Simulation summary

* 4H-SiC [P6$_{3}$mc], $\mathrm{O_{i}}$–$\mathrm{S_{C}}$ pair, 4H polytype, charge +1, spin 1/2, on the quasi-cubic site of C, about C1 symmetry, nucleus: C with 3 Si at 1.80 to 1.90 Å, with the most spin: r2SCAN on HSE06 geometries (remark: this charge is never the stable one; in a test radical the isotropic part was over 25% off the all-electron value) carbon-13 contact hyperfine coupling 123 MHz, anisotropic ¹³C HFC A$_{aniso}$ (A∥ = A$_{iso}$ + 2A_aniso) 60.2 MHz
* non-crystalline In–Ga–Zn oxide with [In]:[Ga]:[Zn] = 5:1:3, Zn atom (bonded to 5 O; 3.36 Å from the defect) at an O vacancy holding one H (charge +1; as H on metal; the missing O was bonded to 1 In, 1 Ga and 1 Zn; nearest metals Ga at 1.7 Å, Zn at 1.8 Å, In at 2.3 Å, Zn at 3.4 Å and In at 3.5 Å): r2SCAN (remark: such values missed their lab check; a learned potential made the glass) zinc-67 quadrupolar coupling C_Q 16.9 MHz, EFG asymmetry parameter η 0.75
* cubic ordered Ga$_{0.25}$Al$_{0.75}$P [P-43m], point defect $\mathrm{Mo_{i}}$, ordered alloy: DD-RSH-CAM (remark: a lower state may be missing; a further charge may be stable; this method missed its lab check) q$_{min}$ (lowest stable charge state) 0.00 e
* the aqueous half-reaction [TiCl(OH)(H2O)4]²⁺ + H⁺ + e⁻ ⇌ [TiCl(H2O)5]²⁺: PBE0-D3(BJ)/SMD//B3LYP-D4 with 12 explicit outer waters (remark: the method's mean absolute error on like measurements is 0.19 V) standard potential E° vs. SHE 0.16 V
* HCl* + O* → OH* + Cl* on an Al-terminated Ni$_{2}$Al$_{3}$(10-11) slab: optB88-vdW//rev-vdW-DF2 (remark: the same calculation in rev-vdW-DF2 missed its lab check; the top lies below the separated reactants or products) activation barrier from reactants adsorbed at infinite separation -0.03 eV
* amorphous Ga-Zn-O with Ga:Zn = 1:1, Ga atom (bonded to 4 O; to 5 O without the defect; 3.81 Å from the defect) at an O vacancy (charge 0; the missing O was bonded to 4 Zn; nearest metals Zn at 1.8 Å, Zn at 1.8 Å, Zn at 1.9 Å, Zn at 3.0 Å and Ga at 3.3 Å): r2SCAN (remark: such values missed their lab check; a learned potential made the glass) ⁷¹Ga NMR quadrupolar coupling parameter C_Q 17.1 MHz, EFG asymmetry parameter η 0.33
* diamond-cubic Ge [Fd-3m], B on Ge's site next to N on Ge's site, net spin 2 μB at charge -2 and 1 μB at charge -3: DD-r2SCAN + one-dimensional multiphonon theory with HSE06 coupling (remark: one charge is never the lowest (negative U); the spin is unsure; it has rearranged away from the named sites; the pair isn't bound at some charges; the carrier changes its orbital on the way; such values missed their lab check badly, and real capture can be far faster) σ$_{n}$ (direct multiphonon, 300 K, q = -2) 3.5e-16 cm²
* unsupported (110) slab of rutile TiO$_{2}$ (space group P42/mnm) containing 6 cation layers, 2×1 cell, bare, 2 Gd on Ti sites and 1 O vacancy per 38 Å² cell, dopants in the outermost cation layer: one-shot HSE06 on r2SCAN+rVV10 orbitals and geometries (remark: not checked against measurements; includes a lasting rearrangement of the host; the k-mesh can miss a band edge; 4f levels left out) ionization potential (IP) at the face nearest the dopants 7.79 eV, E$_{vac}$ − E$_{VBM}$ at the far surface 8.27 eV
* amorphous In2O3, mean spectrum of 8 random O atoms, defect-free, quenched sample 5, 1 eV broadening, energy scale calibrated to ZnO's measured peak: r2SCAN with a full core hole (remark: not checked against measurements; a learned potential made the glass) peak absorption cross section at the oxygen K edge (1st peak out of 2) 1.05 Mb, X-ray absorption cross-section σ at the 2nd of 2 O K-edge peaks 0.66 Mb
* amorphous In-Ga-O with In:Ga = 2:1, O atom (bonded to 2 In and 1 Ga; 3.60 Å from the defect) at an O vacancy (charge +2; the missing O was bonded to 3 Ga; nearest metals Ga at 2.2 Å, Ga at 2.5 Å, Ga at 2.6 Å, Ga at 2.8 Å and Ga at 3.1 Å): r2SCAN (remark: not checked against measurements; a learned potential made the glass; the structure isn't a minimum in HSE06; without the cell's charged background, about 0.2 eV higher per unit of positive charge; with the core hole its sign may differ) ΔE$_{B}$(O 1s, initial state) with respect to the pristine-film O average -0.38 eV, ΔE$_{B}$(O 1s, initial state) with respect to the same site in the defect-free cell -0.67 eV
* I-substituted 2H-WS$_{2}$ (P63/mmc, 1% of S replaced, N_I = 3.7×10²⁰ cm⁻³), non-SOC calculation, bulk layered phase, ordered array of charge-neutral dopants, undoped lattice constants from r2SCAN+rVV10: r2SCAN on r2SCAN+rVV10 geometries (remark: not checked against measurements; its carriers are neither clearly free nor bound) host-core-aligned shift of the valence band maximum (VBM) with doping -0.012 eV, Bloch character retained by the valence band edge 99 %, I contribution to the valence band maximum 0.1 %
* reactant complex of the gas-phase oxidative addition Cu(hfac) + N2H4 → Cu(hfac)(NH2)2, singlet; hfac: hexafluoroacetylacetonate: ωB97M-V//ωB97X-D3(BJ) (remark: not checked against measurements) enthalpy at 298 K with respect to the infinitely separated reactants -134.6 kJ mol⁻¹
* amorphous Ga-Zn-O with Ga:Zn = 1:5, O atom (bonded to 4 Zn; 2.77 Å from the defect) at an O vacancy holding two H (charge +2; as one H on metal and a hydroxyl; the missing O was bonded to 4 Zn; nearest metals Zn at 1.9 Å, Zn at 2.0 Å, Zn at 2.4 Å, Zn at 2.7 Å and Zn at 3.5 Å): r2SCAN (remark: not checked against measurements; a learned potential made the glass; without the cell's charged background, about 0.2 eV higher per unit of positive charge; with the core hole its sign may differ) ΔE$_{B}$(O 1s, initial state) with respect to the pristine-film O average -0.10 eV, ΔE$_{B}$(O 1s, initial state) with respect to the same site in the defect-free cell 0.12 eV
* amorphous Hf2Si2O5N2, reaction Si-N + HCl → Si-Cl + H-N of one molecule with one Si-N bond, at one 1.75 Å bond picked for a low transition state, with the attacked Si bonded to 2 O and 2 N, and the leaving N to 3 Si at angles of 110° and 120° to the bond: rev-vdW-DF2 on r2SCAN+rVV10 geometries (remark: barely checked against measurements; a learned potential made the glass; other bonds change too; probably about 0.2 eV too low, to judge by coupled cluster on molecules; the search is unsure in glasses with a metal; the attacked bond doesn't fully break; a higher saddle may lie on the way) transition state energy E$_{TS}$ (referenced to the free gas and pristine glass) 1.44 eV
* NbC [Fm-3m], Cl trapped at a vacancy of Nb, Cl next to 5 Nb and 9 C, host C displaced off the lattice sites: PBEsol on rescaled r2SCAN geometries (remark: not checked against measurements; the small cell strains the interstitial, raising its energy) vacancy trapping energy of interstitial chlorine neglecting zero-point energy (positive when trapping is favorable) 5.51 eV, energy released when the vacancy captures an interstitial Cl atom (positive if exothermic, with r²SCAN zero-point correction) 5.51 eV
* hydroxylated α-cristobalite SiO$_{2}$(101) (single silanols, 4.9 OH/nm²), reaction O-Sc(C5H5)2* + H2O → O-Sc(C5H5)(OH)* + CpH (co-reactant's ligand exchange; following O-H* + ScCp3 → O-Sc(C5H5)2* + CpH; the grafted Sc is bonded to one O and one OH of the surface), in-plane supercell area of 1.63 nm²: r2SCAN+rVV10 (remark: includes a rearrangement of the surface) ZPE(adsorbed pre-reaction complex) − ZPE(separated reactants) 0.09 eV